Calculated properties

* Ru<sub>2</sub>Al<sub>3</sub> in I4/mmm, #139, point defect Zn<sub>Al</sub>, most stable of the symmetry-inequivalent sites: r2SCAN (remark: not checked against measurements) Zn impurity formation energy, referenced to bulk Zn and bulk Al 1.28 eV
* rutile GeO<sub>2</sub>, Si<sub>Ge</sub>–N<sub>O</sub> complex, charge 0, spin 1/2, about C2v symmetry, nucleus: Ge with 5 O at 1.88 to 1.92 Å and 1 N at 1.93 Å, 1.93 Å from the atom with the most spin, mean of 2 alike: r2SCAN on HSE06 geometries nuclear quadrupole coupling constant C<sub>Q</sub> of ⁷³Ge 29.7 MHz, Voronoi spin population of the atom -0.008 electrons
* 4H-SiC, point defect Mg<sub>Si</sub>, 4H polytype, charge 0, C3v symmetry, local vibrational mode: the highest of 3, mostly of atoms other than the defect's Mg, in a phonon gap: HSE06 at r2SCAN's lattice (remark: its lab check passed, but had no case like this) ω<sub>harm</sub> (96-site cell, 1 k-point) 698 cm^-1
* rhombohedral perovskite LaAlO<sub>3</sub>, point defect Cu<sub>Al</sub>, net magnetization 2 μB (q = 0), 1 μB (q = -1): DD-r2SCAN (−/0) thermodynamic transition level above the valence band edge 2.44 eV, (−/0) thermodynamic transition level below the conduction band edge 3.80 eV
* TaAs in I41md, free-standing 0.59 nm thick (001) film, 4 atomic layers, unlike faces with the top one Ta-terminated, with 8.4 F atoms/nm² adsorbed in an ordered layer on the top face, 300 K, current along the more conductive in-plane <100> axis: PBEsol + non-self-consistent spin-orbit coupling on rescaled r2SCAN geometries (remark: not checked against measurements) ballistic conductance per unit width 4.37 G₀/nm, G<sub>ballistic</sub>/A 0.582 ×10¹⁵ S/m², ballistic G/A as a fraction of the bulk value 17.6, σ/σ<sub>bulk</sub> (same constant τ) 17.7
* gas-phase dissociation Nb(NtBu)Cl → Nb(NtBu) + Cl: CCSD(T)//ωB97X-D3(BJ) (remark: not checked against measurements; some of this molecule's thresholds have a large triples correction) bond dissociation energy (BDE) at 0 K 4.74 eV
* diffusion of the pair of substitutional W and a vacancy on Ti sites along the (131) twin boundary in C54 TiSi2, with a the shortest axis and c the longest: r2SCAN (remark: not checked against measurements) E<sub>segr</sub> vs the same defect in bulk TiSi<sub>2</sub> (<0 = bound) -1.10 eV
* the reaction CH3C(C)OH* → CH2C(C)OH* + H* on Ir(100): RPBE//rev-vdW-DF2 (remark: not checked against measurements) reaction energy with each species adsorbed separately 0.25 eV